Computed values

At the r2SCAN+rVV10 level, a (110)-oriented surface of Ru2ZnGe (P4/mmm) (6.3 Å thin film) shows a work function φ of 4.77 eV.
According to DFT (PBEsol), a film, in (111) orientation, of In (ca. 9 Å thick, outermost indium exchanged for silver) has a work function φ of 4.14 eV.
According to DFT-LDA, a (010)-oriented surface of NbWCN (Cm) (7.3 Å thin film) has a work function φ of 4.53 eV.
According to DFT-LDA, a (010)-oriented surface of orthorhombic Ni2Ge (3.8 Å thin film) has a work function φ of 5.02 eV.
According to DFT (PBE), a film, in (11-20) orientation, of ZrB2 (roughly 9 angstroms thick) has a work function φ of 3.93 eV.
At the DFT (PBEsol) level, a Cd_Sb center in a sheet of BiSbTe3 (site fraction 1/4) (remark: doubtful) shows a work function φ of 5.15 eV.
At the DFT-LDA level, a (001)-oriented surface of rock salt ZrN (Fm-3m) (18.2 Å thin film) shows a work function φ of 2.75 eV. In experiments on ZrN (Fm-3m), the work function is 3.9 eV.
At the DFT (PBEsol) level, a (110)-oriented surface of TaRu2Al (P4/mmm) (4.4 Å thin film) shows a work function φ of 4.72 eV.
At the DFT (PBEsol) level, a (001)-oriented surface of FeTi2S2Se2 (C2/m) (10.5 Å thin film) (remark: doubtful) shows a work function φ of 4.81 eV.
At the PW91 level, the (110) surface of NbO2 (I41/a) (3.4 Å film) shows a work function φ of 5.09 eV.
According to DFT (PBEsol), a (100)-oriented surface of TiMoSi2 (Pmn2_1) (3.9 Å thin film) has a work function φ of 4.51 eV.
At the DFT (PBEsol) level, the (10-10) surface of WMoN2 (P-3m1) (7.3 Å film) shows a work function φ of 4.65 eV.
At the DFT (PBE) level, a (010)-oriented surface of ordered RuP0.5As0.5 (Pmc2_1) (13.0 Å thin film) shows a work function φ of 4.16 eV.
According to DFT-LDA, a two-dimensional structure of Fe2NiSe3 (P2_1/m) (1L) has a work function φ of 4.48 eV.
At the DFT (PBEsol) level, a (110)-oriented surface of W6Mo (C2/m) (8.7 Å thin film) shows a work function φ of 4.65 eV.
At the DFT (PBE) level, a (100)-oriented surface of NbPSe (Immm) (6.9 Å thin film) shows a work function φ of 4.91 eV.
According to DFT-LDA, the (111) surface of Co (Fm-3m) (16.2 Å film) has a work function φ of 5.37 eV. As measured, Co (fcc, Fm-3m) has a work function of 5 eV.
According to WC, a (100)-oriented surface of rutile WO2 (12.5 Å thin film) has a work function φ of 5.76 eV. As measured, WO2 (P21/c) has a work function of 4.95 eV.
According to DFT (PBEsol), a film, in (110) orientation, of ordered Sc0.5In0.5N (film thickness ~9 Å, {100}-oriented with respect to the parent cubic axes, Ga in place of the outermost Sc) (remark: doubtful) has a work function φ of 4.61 eV.
At the DFT-LDA level, Al substituting for Ge in a sheet of GeSe (under +0.75% of biaxial strain in its plane, 1 in 16) shows a work function φ of 4.71 eV.
At the DFT (PBE) level, a (100)-oriented surface of Y3Al2 (P4_2/mnm) (16.5 Å thin film) shows a work function φ of 3.24 eV.
At the DFT-LDA level, a two-dimensional structure of TiSSe (P3m1) (thickness of 2 layers) shows a work function φ of 5.82 eV.
According to DFT (PBEsol), a film, in (111) orientation, of ScIn3 (ca. 13 Å thick, outermost indium exchanged for magnesium) has a work function φ of 3.82 eV.
According to DFT (PBE), a sheet of MoReS4 (Cm) (2 layers) has a work function φ of 4.38 eV.